Calculations on an ordered monolayer of the carboxylic acid C7H6O2 (R-COOH → RCOO* + ½ H2, R = phenyl) on pristine Co(0001) (Γ = 4.76 molecules nm⁻², 2/cell) with BEEF-vdW on rev-vdW-DF2 geometries (remark: not checked against measurements; uncertain by about 0.2 μB) yield a Δμ_spin of the ferromagnetic slab (coated − uncoated) of 0.0 μB per molecule.

Calculations on a bilayer of WSSe (S-W-Se from the bottom) on WSe2 in AbA BaB stacking (sites lettered from the bottom, anions in capitals, strained to a common lattice) with optB86b-vdW (remark: not checked against measurements) yield a VBM relative to the vacuum level above of -4.594 eV and a conduction band edge E_c relative to the vacuum level on the upper side of -3.624 eV.

With ωB97M-V//PBE0-D3(BJ), we obtain for the gas-phase reaction ZrH(OMe)3 → ZrH(OMe)2 + OMe (remark: not checked against measurements) a ΔH_diss(298 K) of the bond of 492.4 kJ mol⁻¹, a G(products) − G(reactants) at 298 K and 1 bar of 440 kJ mol⁻¹, a G(products) − G(reactants) at 500 K and 1 bar of 402 kJ mol⁻¹ and a G(products) − G(reactants) at 700 K and 1 bar of 363 kJ mol⁻¹.

With r2SCAN+rVV10, we obtain for the etch step CHF3(g) → CF2 (near the surface, with no covalent bond to it) + F (on 1 Hf) + H (on 1 O) (CHF3 breaking its C-F bond) on amorphous HfO2 at zero adsorbate coverage (1.19 nm² slab cell) (remark: not checked against measurements; one patch of a glass that a learned potential made) an activation energy E_a, referenced to the adsorbed state of 0.56 eV, a saddle-point energy relative to the separated reactants of -0.31 eV and a reverse barrier of 0.24 eV.